formula	case	method	remark	result
the reaction CuCl* → Cu* + Cl* on Al-terminated θ-CuAl2(001) precovered with 15.7 Al per nm²	1.46 nm² cell	RPBE//rev-vdW-DF2	this method puts whole depositions too far uphill; the surface itself rearranges; an adsorbed state may be short-lived; it may split as it lands	reaction energy at infinite separation of the adsorbed species -0.56 eV
Ti3AlC(001)/amorphous HfO2/Ti3AlC(001)	Si on Hf's site (3.2 Å into the amorphous HfO2 from the electrode's outer plane; nearest its centre are Si at 0.0 Å, O at 1.6 Å and O at 1.6 Å) in a stack	PBEsol on r2SCAN geometries	atoms' shifts narrowly missed their lab check; one small model of the interface; the stack's own moments are left out	initial-state contribution to the defect-induced O 1s binding-energy shift of an atom 3.0 Å from the defect's center 0.19 eV; initial-state contribution to the defect-induced Hf 4f binding-energy shift of an atom 3.1 Å from the defect's center 0.24 eV; change in O 1s binding energy on introducing the defect (initial-state model, 2-atom average at 3.3 Å from the defect centre) 0.16 eV; initial-state contribution to the defect-induced Hf 4f binding-energy shift of an atom 3.4 Å from the defect's center 0.02 eV; initial-state contribution to the defect-induced O 1s binding-energy shift of an atom 3.4 Å from the defect's center -0.59 eV; initial-state contribution to the defect-induced Hf 4f binding-energy shift of an atom 3.5 Å from the defect's center 0.41 eV
non-crystalline In-Zn oxide of metal composition In:Zn = 1:1	O atom (neighbours Zn at 1.95 Å (which has 4 O), In at 2.05 Å (5 O), In at 2.11 Å (6 O)), sample 1, generated by quenching, no defect introduced, smeared by 1 eV, energy axis anchored to the peak position measured for ZnO	r2SCAN with a full core hole	not checked against measurements; a learned potential made the glass	σ_peak (O K-edge absorption, 1st of 3 peaks) 0.93 Mb; σ_peak (O K-edge, 2nd of 3 peaks) 0.78 Mb; O K-edge XAS peak height (absolute cross section, 3rd of 3 peaks) 0.50 Mb
CH3NC(CH2)NCH2(a) → CH3NC(CH2)N(a) + CH2(a) at the Si-terminated NiSi2(111) surface	-	r2SCAN+rVV10//rev-vdW-DF2	the same calculation in rev-vdW-DF2 missed its lab check	forward barrier Ea,fwd, referenced to the adsorbed reactant 1.12 eV